Simulation summary

Task: estimate the LDA result for sphalerite-type Zn$_{0.67}$Mg$_{0.33}$O with Zr occupying 4.17% of the cation sublattice and compensating vacancies occupying 4.17% of it (fully relaxed Zn$_{28}$Mg$_{16}$Zr$_{2}$O$_{48}$ supercell, one special quasi-random structure) (remark: not checked against measurements).
Answer: a-axis lattice constant 4.499 Å

Task: estimate the r2SCAN+rVV10 result for Ca-Zr co-doped h-BN-like GaN (16.7% Ca, 16.7% Zr of cation sites), constrained to be planar (lattice-matched in plane to wurtzite (0001), biaxially strained by 0%, one SQS supercell (Ga$_{32}$Ca$_{8}$Zr$_{8}$N$_{48}$)) (remark: not checked against measurements).
Answer: a-axis lattice constant 3.356 Å and unit-cell edge c 5.027 Å

Task: estimate the LDA result for Ga-Y co-doped h-BN-like AlN (12.5% Ga, 12.5% Y of cation sites), constrained to be planar (fully relaxed Al$_{36}$Ga$_{6}$Y$_{6}$N$_{48}$ supercell, one special quasi-random structure) (remark: not checked against measurements).
Answer: a-axis lattice constant 3.371 Å and unit-cell edge c 4.282 Å

Q: What does LDA give for rock-salt ZnS doped with 33.3 at.% Ca (cation basis) (fully relaxed Zn$_{32}$Ca$_{16}$S$_{48}$ supercell, one special quasi-random structure) (remark: not checked against measurements)?
A: The a-axis lattice constant is 5.258 Å.

Q: What does LDA give for wurtzite Al0.67Sc0.33N with Mg on 2.08% of the cation sites and Si on 2.08% of the cation sites (stress-free, one quasi-random Al30Sc16SiMgN48 cell) (remark: not checked against measurements)?
A: The a-axis lattice constant is 3.245 Å and the unit-cell edge c is 4.927 Å.

Q: What does r2SCAN give for layered hexagonal phase of ZnO with tin on 4.17% of the cation sites and a compensating cation-vacancy concentration of 4.17% of those sites, constrained to stay flat (fully relaxed Zn$_{44}$Sn$_{2}$O$_{48}$ supercell, one special quasi-random structure) (remark: not checked against measurements)?
A: The a-axis lattice constant is 3.424 Å and the unit-cell edge c is 4.501 Å.

Q: What does r2SCAN+rVV10 give for the perovskite polymorph of NaTaO$_{3}$ (pseudomorphic (001) layer, equibiaxial strain +2%, crystal symmetry P1, pseudocubic axis convention a ≤ b) (remark: not checked against measurements)?
A: The a-axis lattice constant is 3.945 Å, the b-axis lattice constant is 3.945 Å, the cell parameter along the c axis is 3.843 Å, the volume per formula unit is 59.79 Å3, the average cation–anion–cation bond angle between linked octahedra is 158.7 deg and the maximum absolute deviation of the lattice angles α, β, γ from 90° is 0.4 deg.

Task: estimate the r2SCAN+rVV10 result for (Al, F) co-substituted perovskite BaZrO$_{3}$ (1 Al on Zr sites and 1 F on O sites per 8 formula units) (zero-stress geometry in P4, lowest-energy atomic arrangement found, axes chosen so that a$_{pc}$ ≤ b$_{pc}$ ≤ c$_{pc}$) (remark: not checked against measurements; its symmetry isn't settled).
Answer: a-axis lattice constant 4.152 Å, b-axis lattice constant 4.152 Å, cell parameter along the c axis 4.184 Å, volume per formula unit 72.13 Å3 and average cation–anion–cation bond angle between linked octahedra 176.8 deg